DFT results

reaction Ti(N(CH3)2)3Cp(g) → TiN(s) + 21/4 C(s) + N2(g) + 23/4 CH4(g) / optB88-vdW//rev-vdW-DF2 (remark: this method missed its lab check, putting depositions too far uphill) / reaction energy without zero-point or thermal corrections: -5.53 eV / reaction free energy ΔG(T = 200 °C, p_i = 1 bar for each gas): -9.50 eV / reaction free energy ΔG(T = 300 °C, p_i = 1 bar for each gas): -10.23 eV / reaction free energy ΔG(T = 400 °C, p_i = 1 bar for each gas): -10.93 eV
reaction CoCp2(g) + 2 Si2Cl6(g) + H2(g) → CoSi(s) + 3 SiCl4(g) + 2 CpH(g) / RPBE//rev-vdW-DF2 (remark: this method missed its lab check, putting depositions too far uphill) / reaction energy without zero-point or thermal corrections: -1.89 eV / reaction free energy ΔG(T = 200 °C, p_i = 1 bar for each gas): -2.38 eV / reaction free energy ΔG(T = 300 °C, p_i = 1 bar for each gas): -2.50 eV / reaction free energy ΔG(T = 400 °C, p_i = 1 bar for each gas): -2.60 eV
reaction TiF₄(g) + 12 SiH₂I₂(g) → TiSi₂(s) + 6 SiI₄(g) + 4 SiH₃F(g) + 6 H₂(g) / rev-vdW-DF2 (remark: this method missed its lab check, putting depositions too far uphill) / reaction energy without zero-point or thermal corrections: -0.75 eV / reaction free energy ΔG(T = 200 °C, p_i = 1 bar for each gas): -1.39 eV / reaction free energy ΔG(T = 300 °C, p_i = 1 bar for each gas): -1.49 eV / reaction free energy ΔG(T = 400 °C, p_i = 1 bar for each gas): -1.62 eV
reaction CoH(PF3)4(g) + 2 SiH2Cl2(g) → CoSi2(s) + 4 PF3(g) + 1/2 H2(g) + 4 HCl(g) / rev-vdW-DF2 (remark: this method missed its lab check, putting depositions too far uphill) / reaction energy without zero-point or thermal corrections: 3.48 eV / reaction free energy ΔG(T = 200 °C, p_i = 1 bar for each gas): -0.59 eV / reaction free energy ΔG(T = 300 °C, p_i = 1 bar for each gas): -1.36 eV / reaction free energy ΔG(T = 400 °C, p_i = 1 bar for each gas): -2.12 eV
the reaction 5 Ti(CH3CH(CH3)O)4(g) + 3/2 Si3H8(g) → Ti5Si3(s) + 20 CH3C(CH3)O(g) + 13 H2(g) + 3/2 SiH4(g) / r²SCAN+rVV10//rev-vdW-DF2 (remark: this method missed its lab check, putting depositions too far uphill) / reaction energy without zero-point or thermal corrections: 31.78 eV / reaction free energy ΔG(T = 200 °C, p_i = 1 bar for each gas): 8.09 eV / reaction free energy ΔG(T = 300 °C, p_i = 1 bar for each gas): 3.92 eV / reaction free energy ΔG(T = 400 °C, p_i = 1 bar for each gas): -0.24 eV
deposition of solid W from WCl₅ vapor and 5/2 equiv of gaseous Al(CH₃)₃ with 5/2 Al(CH₃)Cl₂ and 5/2 C₂H₆ as gaseous byproducts / r²SCAN+rVV10//rev-vdW-DF2 (remark: this method missed its lab check, putting depositions too far uphill) / reaction energy without zero-point or thermal corrections: -6.56 eV / reaction free energy ΔG(T = 200 °C, p_i = 1 bar for each gas): -6.84 eV / reaction free energy ΔG(T = 300 °C, p_i = 1 bar for each gas): -6.93 eV / reaction free energy ΔG(T = 400 °C, p_i = 1 bar for each gas): -7.02 eV
the reaction Ni(iPr-dad)2(g) + 42/5 chd(g) → Ni(s) + 42/5 C6H6(g) + 6 C2H4(g) + 4 HCN(g) + 52/5 H2(g), chd: 1,3-cyclohexadiene, iPr-dad: 1,4-diisopropyl-1,4-diazabutadiene / rev-vdW-DF2 (remark: this method missed its lab check, putting depositions too far uphill) / reaction energy without zero-point or thermal corrections: 9.63 eV / reaction free energy ΔG(T = 200 °C, p_i = 1 bar for each gas): -6.27 eV / reaction free energy ΔG(T = 300 °C, p_i = 1 bar for each gas): -8.97 eV / reaction free energy ΔG(T = 400 °C, p_i = 1 bar for each gas): -11.70 eV
the reaction Ru(hfac)2(CO)2(g) + 4 N2H4(g) → Ru(s) + 6 HCN(g) + 6 CO(g) + N2(g) + 12 HF(g), hfac: hexafluoroacetylacetonate / rev-vdW-DF2 (remark: this method missed its lab check, putting depositions too far uphill) / reaction energy without zero-point or thermal corrections: 6.79 eV / reaction free energy ΔG(T = 200 °C, p_i = 1 bar for each gas): -9.87 eV / reaction free energy ΔG(T = 300 °C, p_i = 1 bar for each gas): -12.98 eV / reaction free energy ΔG(T = 400 °C, p_i = 1 bar for each gas): -16.08 eV